Formula & Space group & System & Method & Remark & Result \\
\hline
MgIn2 & I4/mmm & +3% uniaxial strain along [110] & MACE-MPA-0 (machine-learned potential) & - & frequency of the lowest Γ-point optical mode (negative values denote imaginary frequencies) 37.94 1/cm \\
orthorhombic CoPdNi & Imm2, #44 & - & r2SCAN meta-GGA & - & net magnetic moment μ 1.01 μB/atom \\
tetragonal Sr₂NiReO₆ & I4/m, #87 & - & r2SCAN meta-GGA & doubtful: two programs disagree under PBEsol & largest single-site spin moment (m_max) 1.697 Bohr magnetons \\
monoclinic HgCd₅Se₃Te₃ & Pm, #6 & - & HSE06 hybrid DFT & - & crystallographic density D_x 5.950 g/cm3; average nearest-neighbour interatomic distance 2.718 Å; unit cell dimension a 7.785 Å; lattice parameter b 4.500 Å; c-axis lattice parameter 11.01 Å; ∠(a, c) of the conventional cell 90.06 degrees \\
tetragonal CuSbN₂ & I4̄2d, #122 & - & r2SCAN meta-GGA & - & average volume per atom 13.3 Å³ per atom \\
tetragonal Co₆ZnGe & P4/mmm, #123 & spins ferromagnetic & HSE06 hybrid DFT & - & D(E) averaged from about 0.2 eV below to about 0.2 eV above E_F 0.404 states/eV per atom; spin polarization ratio near the Fermi energy -43.31 %; largest single-site spin moment (m_max) 2.224 Bohr magnetons \\
tetragonal Cs₃NbO₈ & I4̄2m, #121 & - & r2SCAN meta-GGA & - & bulk modulus K 31 GPa \\
Co3Ga & Pm-3m & - & DFT (PBEsol) & - & unit cell dimension a 3.534 Å; crystallographic density D_x 9.275 g/cm3; average nearest-neighbour interatomic distance 2.499 Å; minimum first-shell distance around Ga 2.499 Å; d_max from Ga to its first coordination shell 2.499 Å \\
monoclinic Ir₃Si₄ & C2/m, #12 & - & DFT (PBEsol) & - & computed energy gap 0.00 eV \\
cubic ZrAg₃S₄ & P4̄3m, #215 & - & MS2 & - & average volume per atom 28.0 Å³ per atom \\
tetragonal TiCoNi₂ & P4/mmm, #123 & - & EAM (force field) & - & average volume per atom 12.4 Å³ per atom \\
monoclinic Mn₂Fe₃Co₂Pt & C2/m, #12 & +3.6% uniaxial strain along [001] & DFT (PBEsol) & - & D(E) averaged from about 0.2 eV below to about 0.2 eV above E_F 0.671 states/eV per atom; spin polarization ratio near the Fermi energy 20.55 %; largest single-site spin moment (m_max) 2.987 Bohr magnetons; strain energy per atom 6.929 meV per atom; applied uniaxial stress (σ > 0 for tension) 5.132 GPa \\
orthorhombic CaMg₂Ir & Cmcm, #63 & +0.5% biaxial strain in the (001) plane & r2SCAN meta-GGA & - & D(E) averaged from about 0.2 eV below to about 0.2 eV above E_F 0.386 states/eV per atom; strain energy per atom 0.302 meV per atom; half-trace of the in-plane stress tensor (compression negative) 0.465 GPa \\
rhombohedral Ba₆Ni₅O₁₅ & R32, #155 & - & HSE06 hybrid DFT & - & computed energy gap 2.49 eV \\
rhombohedral Hf₂ZrCo₉ & R3̄m, #166 & - & PET-OMat-S (machine-learned potential) & - & bulk modulus K 164 GPa \\
orthorhombic CoNiFe₆ & Cmmm, #65 & +2.25% shear strain between [010] and [100] & HSE06 hybrid DFT & - & computed energy gap 0.00 eV \\